## methylated amorphous SiO2 (a model of SiOCH), with 2.8 Si-CH3 and 1.4 OH per nm², inhibitor layer of butyl(dimethylamino)dimethylsilane (bound by SiMe2(nBu)(NMe2) + H* → SiC6H15* + C2H7N), 1.45 nm² cell
optB88-vdW//r²SCAN+rVV10 results
remark: r2SCAN+rVV10 missed its lab check on layers' densities and losses; another form might fill its gaps; one patch of a glass that a learned potential made; the slab may have a lower form
reaction energy per added molecule (from 0 to 0.7 per nm²): -1.47 eV
reaction energy per added molecule (from 0.7 to 1.4 per nm²): -0.01 eV

## pristine Cu(111), ordered monolayer of the amine C8H19N (R-NH2 → RNH2*, R = octyl)
rev-vdW-DF2 results
remark: not checked against measurements; a small difference, which magnifies errors; at one density or more, not every molecule is bonded to the surface
reaction energy per added molecule (on going from 4.55 to 5.21 per nm², negative if favourable): -1.1 eV

## clean TiN(100), inhibitor layer of thiophene (bound by thiophene → C4H3S* + ½ H2), supercell area of 1.78 nm²
r²SCAN+rVV10 results
remark: this method missed its lab check on layers' densities and losses; its electronic state is in doubt; this layer may not form
reaction energy per added molecule (from 3.4 to 3.9 per nm²): -0.35 eV
reaction energy per added molecule (from 3.9 to 4.5 per nm²): 0.14 eV

## bare monoclinic HfO2(-111), ordered monolayer of the sulfonic acid C12H26O3S (R-SO3H → RSO3* + H*, R = dodecyl, H* on a surface anion)
optB88-vdW on rev-vdW-DF2 geometries results
remark: not checked against measurements; a small difference, which magnifies errors
reaction energy per added molecule (on going from 2.29 to 4.58 per nm², negative if favourable): -2.9 eV